{"compound": "monoclinic hafnium dioxide", "space_group": "P2_1/c, #14", "system": "Fe at the Hf position (Fe_Hf)", "method": "r²SCAN", "remark": "this charge state isn't settled", "local moment on the Fe atom (charge +1, in its PAW sphere) [μB]": 2.66, "local moment on the Fe atom (charge 0, in its PAW sphere) [μB]": 3.45, "local moment on the Fe atom (charge -1, in its PAW sphere) [μB]": 4.11, "local moment on the Fe atom (charge -2, in its PAW sphere) [μB]": 3.65, "local moment on the Fe atom (charge -3, in its PAW sphere) [μB]": 3.20}
{"compound": "B-niobia", "system": "Fe at the Nb position (Fe_Nb)", "method": "r²SCAN", "remark": "this charge state isn't settled", "local moment on the Fe atom (charge +3, in its PAW sphere) [μB]": 2.41, "local moment on the Fe atom (charge 0, in its PAW sphere) [μB]": 2.18, "local moment on the Fe atom (charge -2, in its PAW sphere) [μB]": 4.08, "local moment on the Fe atom (charge -3, in its PAW sphere) [μB]": 3.75}